DFT-PBEsol predicts that BaIrAl$_{2}$In$_{2}$ (space group Pmc2$_{1}$, No. 26) has an average volume per atom of 22.9 Å3/atom.
PET-OMAD-S (machine-learned potential) gives BaPtAl2 (space group Cmcm) a softest optical mode frequency at q = 0 (negative if unstable) of 55.08 cm-1.
DFT-r2SCAN gives Pd substituting for Pt in RhPt2ZnO6 (space group Cmmm) (1 in 6) a density of states N(E) averaged over approximately E$_{F}$ ± 0.4 eV of 0.190 states/eV per atom and a spin polarisation near the Fermi level of -44.60 %.
HSE12 gives a (11$\bar{2}$0)-oriented surface of In$_{5}$N$_{4}$P (space group R3m, No. 160) (7.2 Å film) an electron affinity (EA) of 4.40 eV.
HSE12 gives CsCNSe (space group Pnma) a calculated band-gap energy of 5.27 eV.
PET-OMat-S (machine-learned potential) predicts that Au$_{3}$InSb$_{2}$ (space group Cmcm, No. 63) has an average volume per atom of 24.1 Å3/atom.
DFT-PBEsol gives a sulfur dopant on an oxygen site (site 2 of 4) in KIO$_{3}$ (space group R3, No. 146) (1 in 24) (remark: doubtful: the cell isn't fully relaxed) a calculated largest eigenvalue gap in the neighborhood of the Fermi level of 2.302 eV and a calculated occupied-unoccupied gap of 2.302 eV. In the lab, undoped KIO3 (P1) shows an optical gap of 4.02 eV (single crystal, 298 K, optical absorption edge).
PET-OMAD-S (machine-learned potential) gives Pd$_{3}$Au$_{5}$ (space group Cmmm, No. 65) an average volume per atom of 16.0 Å3/atom.
DFT-HSE06 gives Au$_{2}$CuZn$_{4}$ (space group R$\bar{3}$m, No. 166) a calculated band-gap energy of 0.00 eV.
DFT-HSE06 gives V5Se3S (space group Cm) (remark: doubtful: it includes the strain energy of another functional's geometry) a formation energy per atom of -0.84 eV atom⁻¹.
r²SCAN+SOC gives Nb substituting for Al in V3Al (space group Pm-3n) (25% Nb) a density of states N(E) averaged over approximately E$_{F}$ ± 0.4 eV of 1.200 states/eV per atom.
DFT-r2SCAN predicts that GeSi$_{4}$C (space group Imm2, No. 44) has an a-axis length of 3.631 Å, a lattice constant b of 10.89 Å and a lattice constant c of 5.138 Å.
r²SCAN+SOC gives a (100)-oriented surface of LaPdGaAl$_{2}$ (space group Imm2, No. 44) (8.6 Å film) a density of states N(E) averaged over approximately E$_{F}$ ± 0.2 eV of 0.641 states/eV per atom.
DFT-HSE06 gives a neutral platinum-on-zinc antisite defect (5-fold site) in Sr$_{2}$Pt$_{4}$Zn$_{3}$Ga (space group P$\bar{4}$m2, No. 115) (30-atom cell) a density of states N(E) averaged over approximately E$_{F}$ ± 0.4 eV of 0.276 states/eV per atom.
rev-vdW-DF2 predicts that Pd$_{2}$Si (space group P31m, No. 157) has a density of states N(E) averaged over approximately E$_{F}$ ± 0.4 eV of 0.213 states/eV per atom.
DFT-PBEsol gives the (100) surface of BaTiNiAs2 (space group I-4m2) (8.0 Å film) (remark: doubtful) a vacuum work function of 3.86 eV.